crystal, case, method, remark, result
zinc blende GaN with Zn on 12.5% of the cation sites and Hf on 12.5% of the cation sites, "stress-free, one quasi-random Ga36Zn6Hf6N48 cell", r²SCAN+rVV10, -, ECN of N 4.0; mean bond length around N 1.970 Å
hydroxylated m-ZrO2(-111) at a bridging OH coverage of 4.5 nm⁻², "S atom (in CH3O3S; bonded to 3 O and C) of the adsorbed product of the step OH* + MeSO3H → O3SMe* + H2O, at a coverage of 0.75/nm²", r²SCAN ΔSCF on r²SCAN+rVV10 geometries, not checked against measurements; the product may have lower forms, S 2p3/2 XPS chemical shift vs. gas-phase CH3SO3H (S bonded to 3 O and C) -1.29 eV; initial-state part of the S 2p3/2 shift (relative to S bonded to 3 O and C in gaseous MeSO3H) 0.25 eV; final-state (screening) part of the S 2p3/2 shift (relative to S bonded to 3 O and C in gaseous MeSO3H) -1.54 eV
gaseous SiBr4, name: silicon tetrabromide, binary-encounter-Bethe (BEB) theory on Hartree-Fock orbitals with an ωB97M-V threshold, not checked against measurements, ionization rate constant Kiz for Maxwellian electrons at Te = 2 eV 4.3e-16 m³/s; ionization rate constant Kiz for Maxwellian electrons at Te = 3 eV 4e-15 m³/s; ionization rate constant Kiz for Maxwellian electrons at Te = 5 eV 2.7e-14 m³/s; ionization rate constant Kiz for Maxwellian electrons at Te = 10 eV 1.4e-13 m³/s
gas-phase reaction SnMe3(OEt) → SnMe3 + OEt, -, ωB97M(2)//PBE0-D3(BJ), not checked against measurements, bond dissociation enthalpy (BDE) at 298 K 349.4 kJ/mol
"atomic Cl adsorbed on Ir(111), with a quarter layer of O in fcc hollows (2×2)", surface coverage 0.98 /nm², r²SCAN+rVV10, -, minimum Cl-Ir distance between adsorbate Cl and surface Ir 2.29 Å
CH3N adsorbed on Si-terminated ZrSi2(021) (axes c < a < b), -, rev-vdW-DF2, -, Bader charge on the adsorbate (net) -1.31 e; adsorption-induced work function change at a coverage of one adsorbate per 0.92 nm² -0.36 eV; highest unscaled harmonic adsorbate frequency ω_max 2989 cm⁻¹
amorphous Si3N4 surface with 4.3 NH2 nm⁻² and 4.3 NH nm⁻², "reaction C6H5S* + H2O → PhSH + OH* at a full inhibitor layer of benzenethiol (bound by PhSH + NH2* → C6H5S* + NH3; 3.4 per nm²), surface cell area 1.16 nm², p = 10 Pa", transition-state theory on rev-vdW-DF2//r²SCAN+rVV10, r2SCAN+rVV10 missed its lab check on layers' densities and losses; its edge-sharing tetrahedra may be unusually reactive; one patch of a glass that a learned potential made; the loss may only thin the layer; the slab has a lower form, "log10 of the site-normalised net rate (s⁻¹) at 150 °C, parallel reactions not considered -9.0; log10 of the site-normalised net rate (s⁻¹) at 250 °C, parallel reactions not considered -7.1; log10 of the site-normalised net rate (s⁻¹) at 350 °C, parallel reactions not considered -5.9; log10 of the site-normalised net rate (s⁻¹) at 450 °C, parallel reactions not considered -4.9"
AlMe3 adsorbed on amorphous Al2O3 with 7.2 F per nm², "non-dissociative adsorption, θ = 0.90 nm⁻²", r²SCAN+rVV10, "not checked against measurements; partly dissociated, with a bond stretched by over 18%; one small patch, and a learned potential made the glass; counts from the monomer, though the vapour can be largely dimers; the surface is metastable, as it has a lower form; at best metastable, as a reacted form is lower in r2SCAN+rVV10; a bond of the surface opens", E_ads (negative for stable adsorption) -1.47 eV
CH3C(CH2)(CH3)N adsorbed on Mo/N-terminated β-Mo2N(001), -, r²SCAN+rVV10//rev-vdW-DF2, the same calculation in rev-vdW-DF2 missed its lab check, "ΔE_form with CH4, NH3 and H2 gases as the energy reference 2.16 eV"
"MgCp2 adsorbed on bare CoSi2(111), ending in a Si-Co-Si trilayer", "coverage 0.91 per nm², intact", rev-vdW-DF2, "partly dissociated, with a bond stretched by over 18%", minimum Mg-Co distance between adsorbate Mg and surface Co 2.52 Å
*Al(CH3)2ClI → *Al(CH3)2Cl + *I on Al3Ta(110) (Al-terminated), -, optB88-vdW//rev-vdW-DF2, this method puts whole depositions too far uphill, reaction energy for separately adsorbed reactants and products -0.24 eV
amorphous InGaZnO4 of low density (4.75 g/cm³), "O atom (bonded to 2 In and 1 Ga; 3.30 Å from the defect) at an O vacancy holding two H (charge +2; as one H on metal and a hydroxyl; the missing O was bonded to 2 In, 1 Ga and 1 Zn; nearest metals Ga at 1.9 Å, In at 2.2 Å, In at 2.6 Å, Zn at 2.6 Å and Zn at 3.5 Å)", HSE06 on r²SCAN geometries, such values missed their lab check; a learned potential made the glass, ¹⁷O quadrupolar coupling constant C_Q -5.65 MHz